Simulation summary

Hf1 Nb3 Ru2 Zn2 [I4mm] by HSE06 -> density of states within about 0.4 eV of the Fermi level 0.567 states/eV per atom, highest zone-centre vibration of the computed cell 236.4 cm⁻¹
Mn2CoAl [F-43m], +3% biaxial strain in the (110) plane by N12 (remark: doubtful) -> volume 11.6 Å³ per atom
Hf1 Se1 Te1 [P3m1], ε_biax = +2% in the (0001) plane by rVV10 -> volume 29.5 Å³ per atom
rhombohedral Bi [R-3m], -1.6% biaxial strain in the (11-20) plane by r2SCAN -> lattice constant a 4.493 Å, lattice constant c 12.17 Å, density 9.659 g/cm³, mean distance to the nearest neighbour 3.062 Å, shortest distance from Bi to its first shell of neighbours 3.062 Å, longest distance from Bi to its first shell of neighbours 3.604 Å; vs lab value: unstrained Bi (rhombohedral, R-3m): density = 9.8 g/cm³ (298 K); unstrained Bi (trigonal, hexagonal axes, R-3m): a = 4.537, c = 11.838 Å
orthorhombic Cd2SnO4 by HSE06 (remark: doubtful: it includes the strain energy of another functional's geometry) -> formation energy -1.35 eV per atom
Al1 Bi1 H1 Na1 [P6_3mc] by WC (remark: without LO-TO splitting) -> highest zone-center phonon 1601 cm⁻¹
Ag2Ga2SSe3 [C2] by HSE06 -> shortest distance from Ga to its first shell of neighbours 2.308 Å, longest distance from Ga to its first shell of neighbours 2.422 Å
Ag7 Cu1 [Fmmm] by SCAN+rVV10 -> density of states within about 0.2 eV of the Fermi level 0.264 states/eV per atom